Simulation summary

formula & space group & method & result \\
\hline
half-Heusler LuNiSb & F-43m & PET-OMAD-S (machine-learned potential) & bulk elastic modulus 107 GPa \\
TiGeO4 & Cmmm & PBEsol & enthalpy of formation -2.5 eV/atom \\
Cd5Se4Te & R3m, No. 160 & PBEsol & V/N 29 Å³ per atom \\
Cs2MoCl4Br2 & I4/mmm & PET-OMat-S (machine-learned potential) & bulk elastic modulus 8 GPa \\
barium gallate (BaGa2O4) & C2, No. 5 & PBEsol & theoretical E_gap 3.2 eV \\
La2ScAg3 & P4/mmm, No. 123 & r2SCAN & V/N 25 Å³ per atom \\
TiGa & Pnma, No. 62 & LDA & V/N 15 Å³ per atom \\
HfVS4 & P2/m, No. 10 & HSE06+D3(BJ) & net spin moment 0.2 μB per atom \\